DFT results

| formula | space group | system | theory | remark | result |
|---|---|---|---|---|---|
| tetradymite-type Hf₂PTe₂ | - | - | optB88-vdW | - | electronic density of states near the Fermi level (within about 0.2 eV) 0.338 states/eV per atom |
| Ni2AuSn2 | P3m1 | at 9 GPa | HSE12 | - | calculated electronic band gap 0.0 eV |
| PdRb₂Se₂ | Immm | - | HSE06 hybrid DFT | - | calculated minimum direct energy gap 2.446 eV |
| C₄Ge₃Pb | P6̄m2 | - | rSCAN | doubtful: it includes the strain energy of another functional's geometry | ΔH_f 1.3 eV/atom |